Computed values

optB88-vdW//rev-vdW-DF2 run on reaction Ru(C6H6)(tmm)* → Ru(CH2C(CH)CH2)(C6H6)* + H* on Ru(0001) precovered with 3.1 tmm per nm², 1.59 nm² cell, tmm: trimethylenemethane (remark: the same calculation in rev-vdW-DF2 missed its lab check on clean surfaces' barriers; it binds differently on the clean surface) finished: TS energy shift, covered minus clean surface, gas-referenced = 2.53 eV
RPBE//rev-vdW-DF2 run on MoF5* → MoF4* + F* elementary reaction on Si-terminated Mo3Si ((110) facet) with an F precoverage of 14.8 per nm², surface cell area 1.35 nm² (remark: the layer has a lower arrangement that the search missed; the surface itself rearranges; the layer rearranges into a higher form than its reference, and a lower one may exist; may include a further rebuilding of the surface; only an estimate, as no saddle converged; it binds differently on the clean surface) finished: TS energy shift, covered minus clean surface, gas-referenced = 4.13 eV
r2SCAN+rVV10//rev-vdW-DF2 run on loss of one Br atom from adsorbed MoBr4 to the Mo(110) surface, leaving MoBr3* and Br*, at a CO precoverage of 10.7 per nm², surface cell area 1.12 nm² (remark: the same calculation in rev-vdW-DF2 missed its lab check on clean surfaces' barriers; the clean surface's value is doubtful; it binds differently on the clean surface) finished: TS energy shift, covered minus clean surface, gas-referenced = 5.25 eV
rev-vdW-DF2 run on reaction Ir(hfac)(CO)2* → Ir(CO)2* + hfac* on Ir(211) precovered with 7.7 O per nm², 1.82 nm² cell, hfac: hexafluoroacetylacetonate (remark: this method missed its lab check on clean surfaces' barriers; it binds differently on the clean surface) finished: TS energy shift, covered minus clean surface, gas-referenced = 3.48 eV
rev-vdW-DF2 run on reaction CH3* → CH2* + H* on Al-terminated γ-TiAl(110) precovered with 10.2 CH3 per nm², surface cell area 1.37 nm² (remark: this method missed its lab check on clean surfaces' barriers; the layer has a lower arrangement that the search missed; the surface itself rearranges; counts from the reactant's rearranged layer; the top may be too high, as its layer is in a higher form than the reactant's; may include a further rebuilding of the surface) finished: TS energy shift, covered minus clean surface, gas-referenced = 0.05 eV
RPBE//rev-vdW-DF2 run on reaction Rh(acac)(cod)* → Rh(cod)* + acac* on Rh(111) precovered with 15.9 Zn per nm², 1.57 nm² cell, acac: acetylacetonate, cod: 1,5-cyclooctadiene (remark: it binds differently on the clean surface; the clean surface's value is doubtful) finished: TS energy shift, covered minus clean surface, gas-referenced = 1.03 eV
rev-vdW-DF2 run on reaction TaCl5* + Si* → TaCl4* + SiCl* on Si-terminated TaSi2(10-12) precovered with 11.8 Si per nm², surface cell area 1.53 nm² (remark: this method missed its lab check on clean surfaces' barriers; the surface itself rearranges; the clean surface was searched harder than the layer) finished: TS energy shift, covered minus clean surface, gas-referenced = 0.43 eV
optB88-vdW//rev-vdW-DF2 run on the reaction SiH2I2* → SiHI2* + H* on Ru/Si-terminated CsCl-type RuSi(110) precovered with 14.4 Si per nm², 0.97 nm² cell (remark: the same calculation in rev-vdW-DF2 missed its lab check on clean surfaces' barriers; the surface itself rearranges; it binds differently on the clean surface; the clean surface's value is doubtful) finished: TS energy shift, covered minus clean surface, gas-referenced = 1.35 eV
RPBE//rev-vdW-DF2 run on Si3H8* → SiH3SiH2* + SiH3* on NiSi2(111) with Si termination and a PF3 precoverage of 1.7 per nm², surface cell area 1.15 nm² (remark: only an estimate, as no saddle converged) finished: TS energy shift, covered minus clean surface, gas-referenced = 0.01 eV
RPBE//rev-vdW-DF2 run on AlH(CH3)2* dissociation to Al(CH3)2* and H* on the Al/Rh-terminated RhAl(110) surface with 15.8 preadsorbed Rh atoms per nm², surface cell area 1.01 nm² (remark: the clean surface was searched harder than the layer; the clean surface's value is doubtful; the top lies below the separated reactants or products) finished: TS energy shift, covered minus clean surface, gas-referenced = -0.53 eV
RPBE//rev-vdW-DF2 run on reaction TiCpCl3* → TiCpCl2* + Cl* on Al-terminated Al3Ti(110) precovered with 5.0 C2H5 per nm², surface cell area 1.4 nm² (remark: the program warned about an electronic state; the layer rearranges into a higher form than its reference, and a lower one may exist; it binds differently on the clean surface) finished: TS energy shift, covered minus clean surface, gas-referenced = 1.09 eV
r2SCAN+rVV10//rev-vdW-DF2 run on reaction Al(C2H5)3* → Al(C2H5)2* + C2H5* on the Al/Ni termination of NiAl(110) precovered by iPr-amd at 0.6 per nm², 1.64 nm² cell, iPr-amd: N,N'-diisopropylacetamidinate (remark: the same calculation in rev-vdW-DF2 missed its lab check on clean surfaces' barriers; the clean surface's cell may differ in width) finished: TS energy shift, covered minus clean surface, gas-referenced = 0.00 eV
optB88-vdW//rev-vdW-DF2 run on the reaction SiH3CH3* → CH3* + SiH3* on Co/Si-terminated CoSi(100) precovered with 4.3 PF3 per nm², 1.17 nm² cell (remark: the same calculation in rev-vdW-DF2 missed its lab check on clean surfaces' barriers; the clean surface's value is doubtful) finished: TS energy shift, covered minus clean surface, gas-referenced = 0.59 eV
optB88-vdW//rev-vdW-DF2 run on elementary step AlH(CH3)2* → Al(CH3)2* + H* on the EtCp-precovered (2.5 per nm²) Al-terminated RuAl(100) surface, surface cell area 1.61 nm² (remark: the same calculation in rev-vdW-DF2 missed its lab check on clean surfaces' barriers; the layer rearranges into a higher form than its reference, and a lower one may exist; the search may have missed a lower arrangement of the layer; the clean surface's cell may differ in width) finished: TS energy shift, covered minus clean surface, gas-referenced = 1.14 eV
RPBE//rev-vdW-DF2 run on reaction Ni(CH2CHCH2)(Cp)* → Ni(cyclo[CCHCHCHCH])(CH2CHCH2)* + H* on Ni-terminated δ-Ni2Si(100) (axes b < a < c) precovered with 4.8 I per nm², surface cell area 1.05 nm² (remark: the layer rearranges into a higher form than its reference, and a lower one may exist; it binds differently on the clean surface) finished: TS energy shift, covered minus clean surface, gas-referenced = 3.29 eV